Simulation summary

rev-vdW-DF2 predicts that HfTeF2 in R3m (remark: doubtful) has an electron effective mass m* of 1.63 m_e.
PET-OMat-S (machine-learned potential) gives TaHfMo2P4 in Amm2 (remark: without LO-TO splitting) an ω_max(Γ) of 408 cm⁻¹.
r²SCAN gives In2Al3N5 in R3m (-1% biaxial strain in the (0001) plane) a ΔE vs. the undeformed cell of 2.960 meV/atom and a half-trace of the in-plane stress tensor (compression negative) of -3.885 GPa.
GGA-PBEsol predicts that Cu2InGaO4 in Pmma has a lowest optical phonon frequency at Γ (imaginary shown as negative) of 42.79 cm⁻¹, an average lattice thermal conductivity at 300 K of 12.90 W m⁻¹ K⁻¹ and a lattice thermal conductivity (κxx + κyy + κzz)/3 at 300 K with one isotope per element of 13.00 W m⁻¹ K⁻¹.
GGA-PBEsol predicts that Pt5AlP in P4/mmm has an electron-phonon resistivity at 300 K of 19.6 μΩ-cm.
HSEsol predicts that Sc6YInO12 in R-3 (lattice parameters set to Sc6YGaO12 values) has a lowest optical phonon frequency at Γ (imaginary shown as negative) of 109.4 cm⁻¹.
r²SCAN+rVV10+SOC gives LaIr2B2N in I4/mmm (-0.8% uniaxial deformation along [001]) an average volume per atom of 12.7 Å3/atom.
PET-OMAD-S+D3(BJ) (machine-learned potential) predicts that Cs2LiAlCl6 in Fm-3m (biaxial ε∥ = +1.5%, (111) plane) has a lowest optical phonon frequency at Γ (imaginary shown as negative) of 60.36 cm⁻¹.
HSE predicts that KNbO2 in R3m has a theoretical minimum direct energy gap of 2.351 eV.
MACE-MPA-0 (machine-learned potential) gives BaAu3Ga2 in P6/mmm an elastic stiffness coefficient c44 of 18.35 GPa, a Poisson's ratio (Hill) of 0.371, a longitudinal wave speed cL in a polycrystal of 2.901 km/s, a polycrystalline transverse sound velocity of 1.314 km/s and a Debye temperature from elastic constants of 156.4 K.
r²SCAN predicts that PbSnSSe in P2/m (-1% uniaxial deformation along [100]) has a theoretical Eg of 0.00 eV.
HSE gives Y3Ru2In in P4/mmm (+2% biaxial strain in the (110) plane) a theoretical Eg of 0.00 eV.
HSE predicts that KCu2NbS4 in Ama2 has an average volume per atom of 24.5 Å3/atom.
r²SCAN predicts that Cs2AlCl5 in I4mm has an electron effective mass m* of 0.59 m_e.
MACE-MPA-0 (machine-learned potential) predicts that Ta2Si in P-3m1 (biaxial ε∥ = -1%, (10-10) plane) has a lowest optical phonon frequency at Γ (imaginary shown as negative) of 92.29 cm⁻¹.
r²SCAN gives LaMoN3 in Pmc2_1 (+1.6% uniaxial deformation along [010]) a distance from molybdenum to the furthest atom in its first coordination sphere of 1.998 Å.